Simulation summary

Calculations on Hf on Al's site next to a vacancy of Al in theta-Al2O3 [C2/m] (charge 0, spin 1, on the Al site with 4 O at a mean 1.77 Å and the Al site with 4 O at a mean 1.77 Å, about Cs symmetry, nucleus: Al with 6 O at 1.86 to 2.02 Å, 1.89 Å from the atom with the most spin, mean of 2 alike) with PBEsol on HSE06 geometries (remark: the ground state is unsure) yield a quadrupole coupling constant C<sub>Q</sub>(²⁷Al) of 3.09 MHz and a Voronoi spin population of the atom of -0.005 electrons.
Calculations on a vanadium atom occupying an Al lattice site in AlN (charge +1, spin 1/2, about Cs symmetry, nucleus: Al with 4 N at 1.88 to 1.93 Å, 3.13 Å from the atom with the most spin, mean of 2 alike) with PBEsol on HSE06 geometries (remark: not a gapped ground state in this method; sensitive to the k-mesh) yield a quadrupole coupling constant C<sub>Q</sub>(²⁷Al) of 3.54 MHz and a Voronoi spin population of the atom of 0.005 electrons.